First-principles data

compound  space group  case  theory  remark  result
Al4AuScGe2  R-3m  (0001) surface plane, outermost layer half a layer of Sc, subsurface Ge  r2SCAN  -  E_vac − E_F 2.52 eV
ZnHg2S3  Cmc21  (110) surface plane, outermost layer S, subsurface HgZnS  r2SCAN  -  theoretical band gap energy at the crystal face 0.64 eV
PtGeSe  Pca21  (100) surface plane, outermost layer GeSe, subsurface Pt, from the bulk band edges  HSE06  -  ionization potential 5.70 eV
BiAg2SrF8  P-1  (-122) surface plane, outermost layer BiAg2SrF8, subsurface BiAg2SrF8  r2SCAN  -  scalar surface stress ½ Tr f (positive if tensile) 0.3 N/m
K2NiF4-type Rb2MgF4  I4/mmm  (001) surface, ending in RbF over MgF2, from the bulk band edges  r2SCAN  -  electron affinity χ -0.89 eV
TiBi2O5  Cmc21  (110) surface plane, outermost layer Bi, subsurface O, from the bulk band edges  r2SCAN  -  ionization potential 5.77 eV
monoclinic ZrO2  -  F(i)–N(O) pair  HSE06  N_O–F_i(+6) can rearrange into a lower defect; the host may rearrange around N_O–F_i(+6); N_O–F_i(+6) may not be converged; N_O–F_i can rearrange into a lower defect; F_i(+1) can rearrange into a lower defect; F_i can rearrange into a lower defect  binding energy (positive means attraction) for N(O)[+5] + F(i)[+1] → (N(O)-F(i))[+6] 1.60 eV
zinc-blende InP  F-43m  Be on In's site next to O on P's site  r2SCAN  -  lowest energy found relative to the nearest-neighbour configuration for defects 4.9 Å apart in charge state 0 0.37 eV
Ba3NiSb2O9  P63/mmc  (0001) surface, ending in half a plane of Ni over BaO3  r2SCAN+U  -  sphere-integrated magnetisation of the outermost nickel atoms 1.53 Bohr magnetons
Ta6O19Te2  P63/m  point defect Cl(O), 12i site at (0.06, 0.63, 0.56), under the growth conditions most favorable for the defect  r2SCAN+rVV10 with HSE06 band edges  -  formation energy (E_F = E_g/2) 0.81 eV
TiSn3O8  Immm  N on O's site, site 4h at 0 0.2 0.5  r2SCAN with HSE06 band edges  -  N_unpaired (q = +3) 0.00; N_unpaired (q = +2) 1; N_unpaired (q = +1) 0.00; N_unpaired (q = 0) 1; N_unpaired (q = -1) 0.00
beta-SrSi2  -  (101) surface plane, outermost layer Sr, subsurface Si  r2SCAN  -  surface energy per unit area 0.77 J/m^2